DFT results

According to transition-state theory on optB88-vdW//r2SCAN+rVV10 (no better than guessing on published processes), the initial uptake of HfCl4 after the inhibitor 3-hexyne (100 Pa; a full layer wherever it stays) on bare Cu(111) vs. monoclinic ZrO₂(1̄11) hydroxylated to 4.5 nm⁻² bridging OH (precursor gas at 10 Pa) (remark: r2SCAN+rVV10 missed its lab check on sticking probabilities; first steps on ideal surfaces, not a film's selectivity; the limits are for a further step that takes 1 s or no time; this approach missed its lab check on selectivity; uptake on Cu(111) is rough; uptake on ZrO2 is rough) has a lower limit of log10 of the uptake rate on Cu(111) over that on ZrO2 (150 °C) of -8.1, a lower limit of log10 of the uptake rate on Cu(111) over that on ZrO2 (250 °C) of -9.6, a lower limit of log10 of the uptake rate on Cu(111) over that on ZrO2 (350 °C) of -10.6, a upper limit of log10 of the uptake rate on Cu(111) over that on ZrO2 (150 °C) of 0.0, a upper limit of log10 of the uptake rate on Cu(111) over that on ZrO2 (250 °C) of 0.0 and a upper limit of log10 of the uptake rate on Cu(111) over that on ZrO2 (350 °C) of 0.0.